Relaxed structures from a DFT study of these cases:
- a Si vacancy with added H near the interface of HfO2/SiO2 on Si(001)
- a Si vacancy near the interface of HfO2/SiO2 on Si(001)

They can include metastable forms and reference structures, such as a clean host or a free molecule. Learned potentials proposed many of the starting structures, and made any amorphous part.

A periodic cell (H5Hf33O130Si121, charge +1), relaxed in r2SCAN:
289
Lattice="10.8885 0 0 0 10.8885 0 1.0762 -0.3654 37.9438" pbc="T T T"
O 2.804 2.712 0.161
O 8.266 8.101 0.213
Si 3.99 3.829 0.28
Si 9.42 9.245 0.253
Si 1.541 1.712 0.401
Si 1.956 7.016 0.359
Si 4.051 9.367 0.412
Si 7.154 6.948 0.479
Si 7.461 1.772 0.556
Si 9.128 3.555 0.599
Si 0.19 8.111 1.537
Si 2.767 0.027 1.607
Si 8.432 -0.007 1.708
Si 5.617 2.744 1.652
Si 2.976 5.434 1.715
Si 5.58 8.166 1.733
Si 10.933 2.734 1.845
Si 8.249 5.358 1.794
Si 4.2 1.348 2.978
Si 9.723 6.768 2.994
Si 1.469 9.503 2.989
Si 6.978 9.545 3.038
Si 1.501 4.129 3.061
Si 4.286 6.778 3.119
Si 9.724 1.269 3.189
Si 6.866 4.074 3.152
Si 5.567 -0.004 4.378
Si 2.845 2.702 4.384
Si 8.284 2.676 4.437
Si 0.148 5.453 4.437
Si 8.339 8.136 4.373
Si 2.852 8.161 4.377
Si 5.579 5.435 4.53
Si 0.189 10.801 4.489
Si 1.507 1.34 5.808
Si 6.916 1.331 5.777
Si 4.185 4.04 5.79
Si 9.659 4.064 5.776
Si 1.502 6.818 5.767
Si 6.992 6.798 5.807
Si 4.216 9.514 5.756
Si 9.667 9.473 5.799
Si 8.285 -0.03 7.125
Si 5.571 2.698 7.136
Si 2.836 5.423 7.118
Si 5.598 8.162 7.134
Si 2.88 -0.014 7.156
Si 10.968 2.678 7.169
Si 8.326 5.412 7.179
Si 11.029 8.125 7.159
Si 4.258 1.337 8.513
Si 6.928 4.037 8.515
Si 1.453 4.093 8.463
Si 4.201 6.78 8.461
Si 9.679 6.783 8.541
Si 1.488 9.508 8.49
Si 6.964 9.513 8.51
Si 9.542 1.343 8.567
Si 10.968 -0.042 9.825
Si 2.859 2.732 9.795
Si 2.86 8.123 9.835
Si 5.61 -0.032 9.884
Si 11.002 5.384 9.894
Si 5.622 5.45 9.854
Si 8.313 8.159 9.89
Si 8.11 2.657 10.028
Si 1.485 1.345 11.057
Si 4.082 4.244 11.086
Si 9.589 4.04 11.231
Si 1.5 6.78 11.197
Si 4.278 9.447 11.158
Si 6.957 6.799 11.252
Si 9.641 9.534 11.277
Si 6.675 1.267 11.536
Si 2.937 0.05 12.327
Si 11.037 2.652 12.434
Si 8.331 5.47 12.618
Si 5.672 8.191 12.635
Si 11.064 8.155 12.601
Si 2.939 5.543 12.653
Si 8.299 -0.024 12.763
Si 4.512 1.317 13.519
H 6.212 3.3 13.463
Si 1.534 4.028 13.696
Si 1.672 9.567 13.704
Si 9.82 1.336 13.967
Si 9.735 6.793 13.979
Si 4.282 6.937 14.068
Si 7.113 4.221 14.202
Si 7.03 9.467 14.182
Si 2.829 2.535 14.912
Si 0.674 0.194 15.13
Si 11.004 5.182 15.112
Si 5.103 10.485 15.094
Si 3.311 8.819 15.194
Si 8.811 2.976 15.277
O 1.877 1.283 15.359
Si 5.869 5.824 15.4
Si 8.264 7.863 15.515
O 9.958 4.064 15.753
O 7.033 6.862 15.873
H 0.947 5.85 16.136
O 3.16 3.277 16.322
H 5.297 0.193 16.448
O 8.266 2.155 16.572
O 11.339 10.365 16.586
O 2.569 8.715 16.673
O 5.081 5.465 16.769
O 8.985 8.129 16.96
Si 1.369 9.406 17.554
O 6.551 3.612 17.806
Si 2.648 3.336 17.878
Si 7.907 2.75 18.044
O 1.133 3.965 18.006
O 10.126 5.929 17.964
Si 5.347 4.646 18.134
Si 9.867 7.517 18.198
O 11.296 8.272 18.179
O 2.698 1.843 18.464
O 9.28 3.502 18.509
O 3.874 4.135 18.603
Si 10.582 4.503 18.631
O 2.035 10.239 18.758
O 7.43 1.587 19.028
O 5.964 5.554 19.313
Si 2.131 0.777 19.532
O 9.082 7.747 19.617
O 0.634 1.311 19.891
O 6.711 10.105 19.987
O 10.813 4.752 20.197
Si 7.575 0.577 20.276
O 9.182 0.309 20.385
Si 6.429 5.199 20.829
O 3.017 0.651 20.866
Si 10.438 1.067 21.043
O 7.882 4.552 21.07
Si 9.251 8.013 21.218
Hf 6.039 8.834 21.326
O 5.33 4.166 21.461
O 6.427 6.683 21.503
O 10.418 8.984 21.562
O 7.152 1.212 21.685
O 3.305 5.781 21.659
Hf 9.78 4.497 21.813
O 10.071 2.449 21.886
O 4.185 8.256 21.859
O 7.909 8.592 22.038
O 9.374 6.604 22.068
O 1.589 7.717 22.142
O 2.888 3.171 22.18
Si 3.929 4.39 22.207
O 11.073 0.305 22.326
Si 3.056 7.21 22.361
O 5.428 10.306 22.586
Hf 3.195 1.067 22.8
O 11.334 4.838 23.139
Hf 0.732 9.256 23.116
Hf 7.625 6.662 23.326
O 2.621 9.984 23.272
Hf 6.616 0.868 23.566
O 4.943 1.986 23.597
O 1.623 1.834 23.732
O 6.509 5.04 23.819
O 3.873 4.632 23.859
O 8.899 4.885 23.934
Hf 10.467 1.562 23.951
O 8.444 2.008 24.016
O 3.385 7.239 24.037
O 5.919 7.647 24.023
Hf 4.468 9.221 24.131
Hf 1.881 3.849 24.179
O 11.496 7.847 24.649
Hf 10.461 6.051 24.734
O 10.665 10.623 24.725
O 8.763 7.471 24.785
O 6.247 10.165 24.906
Hf 7.541 3.633 25.011
Hf 5.076 5.956 24.983
O 3.745 0.36 25.056
O 11.027 3.095 25.254
O 1.41 5.501 25.467
O 6.616 1.692 25.562
Hf 4.575 2.225 25.737
O 2.746 3.028 25.901
O 5.621 4.037 25.923
Hf 2.184 7.337 26.008
O 3.742 8.794 26.03
O 6.724 6.295 26.323
O 3.788 6.046 26.504
O 8.629 9.783 26.523
O 9.814 6.008 26.605
Hf 6.846 -0.234 26.772
O 1.477 0.793 26.845
Hf 8.323 7.602 26.784
Hf 10.547 10.441 26.782
O 8.021 3.775 26.908
O 1.302 9.135 26.865
Hf 3.042 10.493 26.904
O 9.944 1.472 27.031
Hf 0.954 2.73 27.153
O 4.714 0.901 27.357
O 6.522 8.826 27.565
Hf 6.527 4.928 27.886
O 9.992 7.952 28.023
O 1.964 6.916 28.067
O 7.287 1.142 28.204
O 10.408 3.926 28.206
O 2.256 3.798 28.317
Hf 8.894 2.509 28.38
O 4.921 3.669 28.432
Hf 3.393 5.48 28.485
O 8.041 6.182 28.545
Hf 9.971 5.865 28.75
O 5.237 6.393 28.847
O 2.785 9.733 28.865
O 10.636 10.345 28.866
Hf 0.85 8.523 28.974
Hf 5.61 1.89 29.203
O 0.93 1.876 29.345
O 7.306 3.478 29.403
Hf 5.772 8.334 29.387
O 5.419 10.491 29.66
O 3.738 1.518 29.898
O 11.083 6.946 30.116
Hf 2.36 2.976 30.197
O 9.286 1.892 30.277
O 2.915 5.121 30.375
O 7.382 8.199 30.372
Hf 3.617 10.373 30.518
Hf 10.903 0.498 30.58
O 9.536 4.675 30.742
O 4.411 8.479 30.894
O 0.923 9.371 30.884
O 5.853 2.51 31.242
Hf 7.93 3.251 31.391
O 1.945 0.868 31.6
O 1.055 3.701 31.649
Si 7.708 8.406 31.94
Si 10.576 4.514 31.958
O 3.5 3.388 32.069
O 7.068 4.93 32.076
Hf 11.159 7.876 32.131
O 9.168 7.846 32.207
O 9.881 0.092 32.272
O 2.39 7.223 32.258
O 7.457 9.956 32.306
Hf 2.513 5.195 32.446
Si 4.827 2.605 32.51
O 7.811 1.713 32.631
O 11.231 5.824 32.624
O 3.207 9.844 32.701
O 6.497 7.594 32.761
Si 8.407 0.248 32.912
O 4.253 1.125 32.892
O 4.714 5.949 32.937
Si 2.74 0.481 32.988
Hf 4.05 7.961 32.955
O 9.757 3.598 33.064
Si 6.363 5.941 33.085
O 5.422 3.32 33.854
O 11.182 8.717 33.935
O 1.906 0.779 34.305
O 2.424 5.191 34.414
O 8.255 0.063 34.539
O 7.163 5.829 34.507
Si 9.963 3.437 34.721
O 3.405 7.61 34.821
O 11.486 2.883 35.078
O 3.464 2.527 35.344
O 8.771 2.508 35.261
O 9.617 4.907 35.289
O 9.236 7.457 35.253
Si 1.93 1.951 35.432
Si 5.09 2.787 35.37
Si 2.425 6.445 35.428
Si 10.735 8.126 35.356
Si 7.792 1.237 35.542
O 6.178 1.564 35.518
Si 8.461 6.05 35.464
O 11.808 6.977 35.738
O 5.405 3.781 36.633
O 10.77 9.203 36.612
O 1.819 1.254 36.898
O 2.839 5.862 36.899
O 7.83 5.975 36.966
O 8.121 0.768 37.051
H 5.778 9.576 37.149
H 10.696 3.619 37.22
O 4.04 7.869 37.897

A periodic cell (H5Hf33O130Si121, charge +1), relaxed in HSE06:
289
Lattice="10.8885 0 0 0 10.8885 0 1.0762 -0.3654 37.9438" pbc="T T T"
O 2.804 2.701 0.194
O 8.266 8.097 0.247
Si 3.987 3.818 0.301
Si 9.42 9.238 0.272
Si 1.543 1.701 0.422
Si 1.954 7.019 0.374
Si 4.049 9.368 0.438
Si 7.152 6.948 0.499
Si 7.454 1.767 0.583
Si 9.116 3.545 0.634
Si 2.765 0.025 1.631
Si 0.187 8.106 1.553
Si 8.429 -0.016 1.722
Si 5.611 2.741 1.675
Si 2.971 5.429 1.723
Si 5.577 8.162 1.749
Si 8.242 5.356 1.813
Si 10.931 2.725 1.86
Si 4.195 1.346 2.998
Si 9.72 6.764 3.008
Si 1.464 9.499 3.003
Si 1.496 4.126 3.07
Si 4.281 6.771 3.129
Si 6.974 9.54 3.052
Si 9.72 1.262 3.2
Si 6.86 4.073 3.167
Si 5.563 -0.008 4.385
Si 2.836 2.7 4.393
Si 8.281 2.672 4.439
Si 0.144 5.449 4.443
Si 8.335 8.132 4.381
Si 2.849 8.157 4.381
Si 5.572 5.432 4.539
Si 0.184 10.796 4.499
Si 1.498 1.337 5.816
Si 6.913 1.328 5.779
Si 4.178 4.037 5.794
Si 9.654 4.059 5.779
Si 1.498 6.815 5.769
Si 6.987 6.794 5.813
Si 4.212 9.511 5.76
Si 9.661 9.469 5.805
Si 8.281 -0.031 7.123
Si 5.567 2.695 7.131
Si 2.829 5.421 7.112
Si 5.595 8.164 7.133
Si 2.875 -0.016 7.155
Si 10.954 2.671 7.172
Si 8.323 5.408 7.178
Si 11.025 8.122 7.156
Si 4.262 1.331 8.508
Si 6.927 4.026 8.509
Si 1.444 4.092 8.454
Si 4.191 6.781 8.453
Si 9.676 6.78 8.535
Si 1.483 9.507 8.485
Si 6.962 9.513 8.507
Si 9.526 1.342 8.573
Si 10.961 -0.044 9.813
Si 2.847 2.719 9.774
Si 5.638 5.465 9.828
Si 2.852 8.122 9.823
Si 5.608 -0.037 9.879
Si 10.993 5.378 9.882
Si 8.314 8.16 9.878
Si 8.088 2.649 10.037
Si 1.479 1.339 11.046
Si 4.021 4.318 11.007
Si 4.275 9.44 11.143
Si 9.581 4.037 11.219
Si 1.488 6.779 11.178
Si 6.96 6.806 11.242
Si 9.637 9.536 11.266
Si 6.646 1.255 11.556
Si 2.939 0.046 12.304
Si 11.033 2.651 12.414
Si 8.333 5.475 12.601
Si 2.931 5.561 12.645
Si 5.676 8.197 12.618
Si 11.06 8.156 12.578
Si 8.299 -0.027 12.751
H 6.2 3.314 13.43
Si 4.539 1.303 13.473
Si 1.54 4.021 13.669
Si 1.676 9.558 13.676
Si 9.827 1.332 13.949
Si 9.738 6.794 13.958
Si 4.297 6.941 14.053
Si 7.115 4.219 14.175
Si 7.04 9.458 14.167
Si 2.85 2.53 14.873
Si 0.691 0.193 15.094
Si 11.004 5.175 15.078
Si 5.109 10.476 15.056
Si 8.81 2.971 15.248
Si 3.319 8.82 15.162
O 1.909 1.267 15.288
Si 5.88 5.82 15.382
Si 8.273 7.858 15.499
O 9.951 4.065 15.707
O 7.044 6.857 15.847
H 0.94 5.836 16.11
O 3.153 3.262 16.292
H 5.294 0.192 16.405
O 8.266 2.161 16.547
O 2.587 8.729 16.644
O 0.478 10.383 16.558
O 5.099 5.46 16.751
O 8.992 8.123 16.944
Si 1.388 9.42 17.524
Si 2.647 3.336 17.849
O 6.554 3.604 17.793
Si 7.916 2.753 18.02
O 1.139 3.976 17.985
O 10.152 5.944 17.957
Si 5.355 4.64 18.116
O 11.309 8.289 18.142
Si 9.886 7.529 18.18
O 2.684 1.851 18.446
O 9.282 3.522 18.468
O 3.878 4.13 18.565
Si 10.589 4.51 18.613
O 2.051 10.246 18.733
O 7.458 1.592 19.012
O 5.963 5.539 19.303
Si 2.131 0.781 19.513
O 9.116 7.765 19.604
O 0.63 1.291 19.879
O 6.712 10.116 19.971
O 10.804 4.735 20.182
Si 7.578 0.583 20.263
O 9.181 0.308 20.392
O 3.016 0.669 20.845
Si 6.423 5.199 20.822
Si 10.44 1.064 21.039
O 7.873 4.556 21.075
Si 9.256 8.012 21.209
Hf 6.038 8.835 21.302
O 5.321 4.178 21.46
O 6.418 6.684 21.489
O 10.409 8.979 21.594
O 7.144 1.218 21.667
O 3.3 5.794 21.666
Hf 9.777 4.498 21.803
O 10.077 2.446 21.877
O 4.193 8.263 21.854
O 9.368 6.598 22.048
O 7.904 8.579 22.011
O 1.601 7.738 22.142
O 2.888 3.189 22.183
Si 3.926 4.406 22.21
O 11.078 0.309 22.322
Si 3.062 7.226 22.362
O 5.457 10.29 22.583
Hf 3.182 1.08 22.78
O 11.318 4.835 23.14
Hf 0.742 9.267 23.122
Hf 7.62 6.664 23.314
O 2.637 9.999 23.262
Hf 6.619 0.875 23.549
O 4.931 1.97 23.583
O 1.62 1.851 23.717
O 6.509 5.048 23.827
Hf 10.471 1.575 23.941
O 3.873 4.642 23.859
O 8.894 4.894 23.926
O 8.444 2.017 24.01
O 3.391 7.255 24.035
O 5.921 7.645 24.028
Hf 4.478 9.23 24.131
Hf 1.879 3.861 24.182
O 11.497 7.858 24.65
Hf 10.456 6.061 24.727
O 10.674 10.645 24.726
O 8.76 7.464 24.776
O 6.249 10.182 24.906
Hf 7.537 3.642 25.016
Hf 5.08 5.959 24.992
O 3.742 0.362 25.068
O 11.034 3.094 25.255
O 6.61 1.708 25.539
O 1.406 5.514 25.453
Hf 4.571 2.221 25.72
O 2.744 3.034 25.893
O 5.619 4.042 25.928
Hf 2.186 7.345 26.01
O 3.737 8.805 26.025
O 6.723 6.301 26.332
O 3.784 6.057 26.506
O 8.639 9.788 26.52
O 9.813 6.018 26.6
Hf 6.859 -0.224 26.768
Hf 8.329 7.603 26.782
Hf 10.557 10.457 26.783
O 1.484 0.8 26.857
O 8.012 3.78 26.915
O 1.306 9.145 26.871
Hf 3.046 10.498 26.914
O 9.953 1.483 27.046
Hf 0.956 2.735 27.159
O 4.717 0.922 27.353
O 6.537 8.846 27.573
Hf 6.531 4.94 27.895
O 9.998 7.948 28.023
O 1.963 6.921 28.064
O 7.283 1.159 28.194
O 10.407 3.935 28.207
O 2.26 3.801 28.321
Hf 8.893 2.52 28.386
O 4.928 3.696 28.457
Hf 3.397 5.485 28.489
O 8.048 6.192 28.544
Hf 9.978 5.878 28.745
O 5.234 6.414 28.848
O 2.792 9.737 28.876
O 10.643 10.346 28.863
Hf 0.852 8.53 28.975
Hf 5.61 1.901 29.205
O 0.931 1.885 29.362
O 7.309 3.482 29.414
Hf 5.781 8.352 29.394
O 5.417 10.503 29.654
O 3.743 1.529 29.904
O 11.082 6.954 30.116
Hf 2.364 2.987 30.204
O 9.278 1.886 30.275
O 2.907 5.123 30.374
O 7.384 8.222 30.386
Hf 3.624 10.387 30.527
Hf 10.901 0.499 30.581
O 9.548 4.657 30.771
O 4.429 8.503 30.908
O 0.912 9.374 30.885
O 5.863 2.505 31.255
Hf 7.936 3.253 31.402
O 1.95 0.863 31.606
O 1.074 3.705 31.669
Si 7.72 8.417 31.95
Si 10.592 4.508 31.981
O 3.518 3.404 32.063
O 7.076 4.927 32.101
Hf 11.165 7.878 32.138
O 9.179 7.855 32.206
O 9.889 0.102 32.278
O 2.406 7.231 32.264
O 7.473 9.961 32.329
Si 4.832 2.609 32.517
Hf 2.527 5.204 32.452
O 7.831 1.72 32.643
O 11.25 5.828 32.621
O 3.216 9.853 32.708
O 6.518 7.598 32.771
Si 8.422 0.256 32.927
O 4.247 1.134 32.892
Si 2.74 0.485 32.995
O 4.734 5.966 32.95
Hf 4.063 7.97 32.965
O 9.791 3.602 33.1
Si 6.381 5.95 33.1
O 5.415 3.312 33.869
O 11.177 8.709 33.947
O 1.91 0.785 34.312
O 2.439 5.213 34.418
O 7.177 5.84 34.522
O 8.27 0.071 34.553
Si 9.983 3.436 34.753
O 3.422 7.624 34.829
O 11.502 2.882 35.119
O 8.794 2.502 35.283
O 9.619 4.9 35.322
O 9.252 7.447 35.275
O 3.474 2.509 35.367
Si 5.096 2.775 35.385
Si 2.444 6.461 35.435
Si 10.745 8.124 35.372
O 6.196 1.564 35.523
Si 1.941 1.939 35.455
Si 8.47 6.048 35.487
Si 7.807 1.24 35.56
O 11.83 6.989 35.748
O 10.771 9.192 36.634
O 5.405 3.759 36.655
O 1.837 1.233 36.915
O 2.853 5.879 36.907
O 7.831 5.982 36.984
O 8.12 0.779 37.072
H 10.673 3.601 37.249
H 5.772 9.577 37.175
O 4.032 7.878 37.931

A periodic cell (H5Hf33O130Si121, net moment 1 μB), relaxed in HSE06:
289
Lattice="10.8885 0 0 0 10.8885 0 1.0762 -0.3654 37.9438" pbc="T T T"
O 2.796 2.707 0.172
O 8.258 8.1 0.225
Si 3.977 3.824 0.307
Si 9.41 9.242 0.279
Si 1.538 1.706 0.43
Si 1.945 7.026 0.386
Si 4.038 9.371 0.448
Si 7.145 6.954 0.506
Si 7.445 1.773 0.596
Si 9.107 3.549 0.642
Si 2.758 0.031 1.639
Si 0.177 8.115 1.561
Si 8.419 -0.012 1.729
Si 5.601 2.749 1.679
Si 2.962 5.434 1.73
Si 8.236 5.365 1.818
Si 5.569 8.166 1.755
Si 10.925 2.731 1.864
Si 4.186 1.357 3.005
Si 9.711 6.772 3.018
Si 1.455 9.507 3.013
Si 1.487 4.132 3.081
Si 4.273 6.776 3.138
Si 6.963 9.545 3.061
Si 9.712 1.268 3.205
Si 6.85 4.082 3.172
Si 5.554 0.005 4.39
Si 2.829 2.708 4.405
Si 8.271 2.681 4.444
Si 8.324 8.139 4.392
Si 2.84 8.164 4.388
Si 0.136 5.457 4.452
Si 0.175 10.806 4.509
Si 5.564 5.437 4.55
Si 1.487 1.349 5.829
Si 6.904 1.339 5.788
Si 4.171 4.043 5.81
Si 9.642 4.066 5.785
Si 1.493 6.819 5.78
Si 6.975 6.805 5.827
Si 4.203 9.527 5.761
Si 9.652 9.477 5.815
Si 8.274 -0.022 7.134
Si 5.562 2.7 7.149
Si 2.823 5.432 7.125
Si 5.575 8.181 7.135
Si 2.867 -0.005 7.162
Si 10.944 2.69 7.182
Si 8.311 5.413 7.188
Si 11.016 8.129 7.161
Si 4.243 1.342 8.526
Si 6.914 4.043 8.53
Si 1.454 4.082 8.469
Si 4.205 6.788 8.458
Si 9.672 6.782 8.542
Si 1.477 9.511 8.491
Si 6.952 9.52 8.514
Si 9.521 1.351 8.584
Si 10.96 -0.034 9.821
Si 2.868 2.763 9.794
Si 5.583 5.458 9.83
Si 2.842 8.12 9.82
Si 5.599 -0.03 9.889
Si 10.999 5.385 9.882
Si 8.304 8.161 9.882
Si 8.073 2.65 10.05
Si 1.503 1.346 11.034
Si 4.27 9.432 11.143
Si 9.587 4.033 11.213
Si 4.195 4.149 11.154
Si 1.489 6.781 11.195
Si 6.943 6.786 11.22
Si 9.625 9.544 11.269
Si 6.624 1.258 11.587
Si 2.944 0.043 12.31
Si 11.047 2.647 12.407
Si 2.947 5.536 12.578
Si 8.326 5.468 12.586
Si 5.671 8.177 12.614
Si 11.049 8.16 12.562
Si 8.285 -0.026 12.752
Si 4.57 1.277 13.483
H 6.214 3.275 13.455
Si 1.567 4.019 13.652
Si 1.679 9.545 13.673
Si 9.835 1.326 13.939
Si 9.74 6.78 13.944
Si 4.278 6.903 14.031
Si 7.127 4.206 14.171
Si 7.038 9.44 14.161
Si 2.869 2.515 14.852
Si 0.703 0.188 15.082
Si 11.019 5.162 15.055
Si 5.102 10.437 15.062
Si 8.83 2.97 15.236
Si 3.32 8.784 15.15
O 1.917 1.265 15.296
Si 5.881 5.811 15.36
Si 8.272 7.84 15.481
O 9.97 4.06 15.719
O 7.043 6.843 15.85
H 0.939 5.836 16.095
O 3.167 3.25 16.284
H 5.287 0.132 16.423
O 8.284 2.161 16.546
O 2.582 8.705 16.643
O 0.485 10.384 16.558
O 5.108 5.447 16.742
O 8.985 8.108 16.941
Si 1.391 9.411 17.508
Si 2.66 3.327 17.83
O 6.567 3.597 17.814
Si 7.932 2.747 18.01
O 1.152 3.968 17.99
O 10.16 5.94 17.969
Si 5.36 4.632 18.102
O 11.304 8.294 18.149
Si 9.886 7.526 18.167
O 2.69 1.845 18.446
O 9.293 3.514 18.484
O 3.887 4.117 18.563
Si 10.602 4.502 18.602
O 2.054 10.232 18.731
O 7.48 1.582 19.009
O 5.957 5.535 19.301
Si 2.132 0.769 19.496
O 9.118 7.759 19.605
O 0.631 1.282 19.875
O 6.717 10.112 19.973
O 10.814 4.725 20.18
Si 7.584 0.58 20.259
O 9.182 0.294 20.413
O 3.011 0.663 20.84
Si 6.418 5.191 20.813
Si 10.448 1.056 21.036
O 7.87 4.556 21.084
Si 9.255 8.002 21.205
Hf 6.041 8.824 21.288
O 5.319 4.17 21.463
O 6.409 6.673 21.491
O 10.398 8.974 21.613
O 7.14 1.218 21.663
O 3.299 5.79 21.669
Hf 9.781 4.493 21.786
O 10.081 2.437 21.879
O 4.195 8.259 21.872
O 7.899 8.563 22.008
O 9.371 6.59 22.052
O 1.601 7.735 22.145
O 2.881 3.186 22.182
Si 3.924 4.4 22.207
O 11.094 0.306 22.32
Si 3.061 7.221 22.366
O 5.469 10.275 22.579
Hf 3.172 1.076 22.766
O 11.313 4.828 23.141
Hf 0.743 9.264 23.124
Hf 7.617 6.649 23.307
O 2.64 9.996 23.264
Hf 6.617 0.869 23.54
O 4.924 1.957 23.575
O 1.62 1.848 23.721
O 6.505 5.036 23.831
Hf 10.471 1.573 23.935
O 3.872 4.633 23.858
O 8.89 4.887 23.932
O 8.443 2.01 24.01
O 3.387 7.245 24.04
O 5.92 7.632 24.036
Hf 4.481 9.22 24.123
Hf 1.877 3.857 24.181
Hf 10.452 6.057 24.722
O 11.494 7.855 24.652
O 10.671 10.643 24.725
O 8.753 7.458 24.774
O 6.247 10.177 24.904
Hf 7.537 3.635 25.016
Hf 5.077 5.95 24.994
O 3.741 0.357 25.075
O 11.032 3.087 25.256
O 6.605 1.703 25.533
O 1.401 5.51 25.453
Hf 4.566 2.213 25.712
O 2.742 3.031 25.896
O 5.616 4.034 25.933
Hf 2.184 7.341 26.01
O 3.734 8.799 26.023
O 6.719 6.298 26.336
O 3.78 6.05 26.508
O 8.637 9.785 26.518
O 9.81 6.018 26.599
Hf 6.857 -0.224 26.764
Hf 8.327 7.598 26.778
Hf 10.556 10.454 26.783
O 1.482 0.795 26.859
O 8.009 3.777 26.916
O 1.305 9.142 26.872
Hf 3.046 10.493 26.913
O 9.951 1.479 27.049
Hf 0.954 2.731 27.159
O 4.715 0.923 27.354
O 6.53 8.849 27.573
Hf 6.529 4.937 27.897
O 9.996 7.947 28.021
O 1.962 6.92 28.065
O 7.28 1.159 28.192
O 10.405 3.934 28.205
O 2.256 3.8 28.321
Hf 8.891 2.518 28.388
O 4.924 3.7 28.466
Hf 3.396 5.483 28.493
O 8.046 6.19 28.544
Hf 9.976 5.876 28.745
O 5.232 6.416 28.849
O 2.791 9.735 28.878
O 10.64 10.344 28.863
Hf 0.849 8.528 28.977
Hf 5.607 1.899 29.207
O 0.928 1.884 29.361
O 7.308 3.48 29.415
Hf 5.775 8.355 29.395
O 5.416 10.509 29.659
O 3.738 1.53 29.901
O 11.08 6.952 30.113
Hf 2.359 2.988 30.206
O 9.277 1.885 30.274
O 2.902 5.123 30.375
O 7.379 8.223 30.384
Hf 3.621 10.389 30.531
Hf 10.898 0.498 30.583
O 9.546 4.658 30.766
O 4.426 8.506 30.908
O 0.906 9.372 30.886
O 5.857 2.508 31.254
Hf 7.933 3.254 31.405
O 1.945 0.861 31.604
O 1.068 3.703 31.669
Si 7.716 8.415 31.949
Si 10.587 4.508 31.981
O 3.513 3.403 32.063
O 7.07 4.929 32.097
Hf 11.163 7.879 32.145
O 9.175 7.85 32.197
O 9.883 0.103 32.278
O 2.402 7.231 32.263
O 7.472 9.959 32.33
Si 4.827 2.609 32.519
Hf 2.522 5.203 32.459
O 7.824 1.716 32.634
O 11.246 5.828 32.619
O 3.208 9.853 32.707
O 6.514 7.597 32.768
Si 8.417 0.256 32.931
O 4.242 1.13 32.881
O 4.73 5.967 32.949
Si 2.734 0.485 32.997
Hf 4.057 7.969 32.971
O 9.78 3.604 33.095
Si 6.377 5.949 33.103
O 5.41 3.312 33.868
O 11.164 8.715 33.946
O 1.902 0.786 34.31
O 2.438 5.217 34.419
O 7.172 5.84 34.52
O 8.262 0.075 34.554
Si 9.975 3.438 34.755
O 3.414 7.626 34.826
O 11.495 2.882 35.107
O 8.782 2.504 35.269
O 9.612 4.904 35.314
O 9.242 7.45 35.264
O 3.467 2.511 35.351
Si 5.089 2.778 35.391
Si 2.436 6.464 35.444
Si 10.734 8.13 35.376
O 6.187 1.565 35.517
Si 1.934 1.94 35.459
Si 8.462 6.052 35.494
Si 7.799 1.243 35.567
O 11.818 6.989 35.73
O 10.766 9.195 36.632
O 5.398 3.765 36.652
O 1.831 1.235 36.913
O 2.84 5.888 36.911
O 7.824 5.986 36.984
O 8.117 0.788 37.073
H 10.652 3.594 37.247
H 5.76 9.58 37.181
O 4.024 7.881 37.925
